Calculations on polar orthorhombic HfO<sub>2</sub> (space group Pca2_1) with 3.12% of the cations replaced by La and 3.12% by P (cell relaxed to zero stress, single Hf<sub>30</sub>LaPO<sub>64</sub> SQS, all units switched together through Pbcm, oxygen penetrating the cation planes) with HSE06 on r2SCAN+rVV10 geometries (remark: not checked against measurements) yield a switching barrier of 194.2 meV per formula unit.

With r²SCAN, we obtain for a Ge dangling bond (backed by three Ge) with added OH near the interface of SiO2 on Ge(001) (1.0 Å into the Ge from interface 2) (remark: one site in one model; shallow levels aren't counted; a lower structure may be missing; its depth differs with its charge) a stable charge across the gap of Ge of 0.00 e.

Calculations on Br trapped at a vacancy of Al in intermetallic Ni<sub>2</sub>Al<sub>3</sub> in P-3m1, no. 164 (energetically most favorable Al site) with r²SCAN (remark: not checked against measurements; the lowest interstitial has a host atom off its site, which may take a high barrier to reach; includes the vacancy's move to another kind of site) yield a log10 of the vacancies per host atom needed to trap half of the Br (100 °C) of -45.8, a log10 of the vacancies per host atom needed to trap half of the Br (400 °C) of -25.6 and a log10 of the vacancies per host atom needed to trap half of the Br (800 °C) of -16.2.

Calculations on the reaction Mo(CH2CHCH2)Cp(CO)2* → Mo(cyclo[CCHCHCHCH])(CH2CHCH2)(CO)2* + H* on Mo(110) precovered with 9.1 CO per nm² (surface cell area 1.75 nm²) with harmonic transition-state theory on optB88-vdW//rev-vdW-DF2 (remark: the same calculation in rev-vdW-DF2 missed its lab check on clean surfaces' barriers; the barrier may be far too high, as the path may not begin at the reactant's lowest pose; any barrier to entering the layer is left out; may be too fast, as any rise to the separated fragments isn't counted) yield a log10 of the reaction probability per collision from the gas (300 °C, if the layer doesn't block it) of -4.1.

Calculations on an adlayer of AlCl on Al-terminated NiAl(100) (1.0 nm² cell) with RPBE//rev-vdW-DF2 (remark: not checked against measurements; at best metastable in rev-vdW-DF2; a forced packing, past saturation) yield a mean adsorption energy per adsorbate (negative if bound) (12.1 per nm²) of -0.93 eV.

Calculations on Te on As's site at the Ga core of the Frank partial of vacancy type in gallium arsenide in F-43m, no. 216 (partial with b = 1/3⟨111⟩ bounding a (111) stacking fault, ξ ∥ ⟨110⟩, lowest-energy core of those found, 1 defect per 16.0 Å of line length) with HSE06 on r2SCAN geometries (remark: the same calculation in r2SCAN missed its lab check in Si; includes the potential of a charged line, which depends on the cell) yield a binding energy to the dislocation (positive if they attract, Fermi level 0.1 eV above the valence band) of 0.37 eV and a binding energy to the dislocation (positive if they attract, Fermi level 1.22 eV above the valence band) of 0.37 eV.

Calculations on one Xe atom in amorphous phase of TiSi<sub>2</sub>O<sub>6</sub> with transition-state theory on r2SCAN+rVV10 (remark: not checked against measurements; a learned potential made the glass; uncertain by an order of magnitude or more; a real film may be far more permeable) yield a log10 of the permeability in mol/(m s Pa) (dilute gas, 25 °C, median over 5 cells) of -60.7, a log10 of the permeability in mol/(m s Pa) (dilute gas, 200 °C, median over 5 cells) of -43.6, a log10 of the permeability in mol/(m s Pa) (dilute gas, 400 °C, median over 5 cells) of -35.0 and a log10 of the permeability in mol/(m s Pa) (dilute gas, 900 °C, median over 5 cells) of -26.2.

Calculations on a C atom (bonded to H and 2 C; one of 2 alike) of intact adsorbed pyrrole on bare, distorted (100) surface of cubic TaN (surface coverage 0.65 nm⁻²) with PBEsol ΔSCF on r2SCAN+rVV10 geometries (remark: its lab check passed, but had no case like this; the thin slab distorts; the surface is metastable, as it has a lower form; the slab is probably too thin, so it may be 0.4 eV off) yield a core-level C 1s binding energy (from the Fermi level, calibrated to one measured line) of 284.66 eV.

Calculations on the gas-phase dissociative electron attachment e⁻ + Sc(NH2)(OEt)2 → Sc(NH2)(OEt)⁻ + OEt with B2GP-PLYP-D3(BJ)//ωB97X-D3(BJ) (remark: not checked against measurements; a structure keeps a stray imaginary mode) yield a thermochemical threshold energy at 0 K of 4.43 eV.

Calculations on the reaction Al(N(CH3)2)(CH3)2* → Al(N(CH3)2)(CH3)* + CH3* on Al-terminated D023-ZrAl3(110) with rev-vdW-DF2 (remark: this method missed its lab check; no saddle, as the path falls straight to the products; the top lies below the separated reactants or products) yield an energy of the proposed path's top above the adsorbed reactant of -0.05 eV and an energy of the proposed path's top relative to the gas-phase reactant of -2.04 eV.

Calculations on anatase TiO2 with 3 B for Ti and 1 interstitial B in 16 formula units (lowest arrangement found, stress-free, space group P1, the ideal anatase cell's axes a ≤ b) with GGA-PBEsol (remark: not checked against measurements; includes local shifts around the defects) yield a mean polar displacement of Ti along a of 0.015 Å, a mean polar displacement of Ti along b of 0.036 Å, a mean polar displacement of Ti along c of 0.003 Å and an ionic polarization from formal charges of 12.1 μC/cm².

With HSE06-D3(BJ)//r2SCAN+rVV10, we obtain for the etch step (*C)2(*CH)CH + CF3(g) → (*C)2(*CH)C• + CHF3(g) (CF3• taking H) on C(100)-(2×1):H diamond with one H per dimer C (1.01 nm² surface cell) (remark: this method missed its lab check on barriers; semilocal DFT tends to lower or remove radicals' barriers) an activation barrier (from the adsorbed state) of 0.32 eV, a transition-state energy (relative to the separated reactants) of 0.18 eV, a reverse barrier (from the adsorbed products) of 0.51 eV and an overall barrier (largest rise from any state to a later one, desorption included) of 0.32 eV.